Task: estimate the r²SCAN and HSE06 result for AgB2S4O16 (P-1).
Answer: static k value 5.1

Task: estimate the r²SCAN and r²SCAN+rVV10 result for YAsTe (Pnma).
Answer: static k value 24.4

Task: estimate the r²SCAN and r²SCAN+rVV10 result for NH4Be2(BO3)F2 (R3).
Answer: static k value 5.1

Task: estimate the r²SCAN and r²SCAN+rVV10 result for Ga2Te2Se (Cc).
Answer: static k value 11.9

Task: estimate the r²SCAN result for RbOH·H2O (Cmc21).
Answer: static k value 6.4

Task: estimate the r²SCAN result for beta-GaAlO3.
Answer: static k value 9.6

Task: estimate the PBEsol+U result for quadruple perovskite CaCu3Mn4O12.
Answer: static k value 30.1

Q: What does r²SCAN give for ZrRhAs (F-43m)?
A: The static k value is 21.4.